triclinic Ga3Al5As8 (P1)
functional: DFT (PBEsol)
energy relative to the Cm order with 50% unlike pairs: 0.225 meV/atom

Ag2CdSiSeTe3 (Cm), P1 order with 50% unlike pairs
functional: DFT-LDA
remark: doubtful: it includes the strain energy of another functional's geometry
energy relative to the Cm order with 50% unlike pairs: 0.065 meV/atom

Si2GeC3 (Cm), Cm order with 33% unlike pairs
functional: r2SCAN meta-GGA
energy relative to the Cm order with 50% unlike pairs: 6.267 meV/atom

monoclinic MgAg2SnTe3Se (Cm)
functional: HSE06 hybrid DFT
remark: doubtful: it includes the strain energy of another functional's geometry
energy relative to the Cm order with 50% unlike pairs: -0.393 meV/atom

monoclinic Sn2SSe3 (Cm), Cm ordering, 46% unlike pairs
functional: r2SCAN+D3(BJ)-ATM
energy relative to the Cm order with 50% unlike pairs: 0.106 meV/atom

monoclinic Li3AsSSe3 (Cm)
functional: DFT (PBEsol)
remark: doubtful: a label or description may not fit the structure that was computed
energy relative to the Cm order with 50% unlike pairs: -0.003 meV/atom

triclinic Cu2ZnSiS3Te (P1)
functional: vdW-DF2
remark: doubtful: it includes the strain energy of another functional's geometry
energy relative to the Cm order with 50% unlike pairs: 8.807 meV/atom

monoclinic Cu2ZnGeTe3Se (Cm), P1 ordering, 50% unlike pairs
functional: HSE06 hybrid DFT
remark: doubtful: it includes the strain energy of another functional's geometry
energy relative to the Cm order with 50% unlike pairs: -0.081 meV/atom

orthorhombic Li2PbGeS3Se (Cmm2), Cm ordering, 44% unlike pairs
functional: WC
remark: doubtful: it includes the strain energy of another functional's geometry
energy relative to the Cm order with 50% unlike pairs: 7.008 meV/atom

triclinic In4TeSeS2 (P1)
functional: MS0
remark: doubtful: it includes the strain energy of another functional's geometry
energy relative to the Cm order with 50% unlike pairs: -1.816 meV/atom

monoclinic Sn4SeS3 (Cm), Cm ordering, 40% unlike pairs
functional: r2SCAN0
remark: doubtful: it includes the strain energy of another functional's geometry
energy relative to the Cm order with 50% unlike pairs: 0.723 meV/atom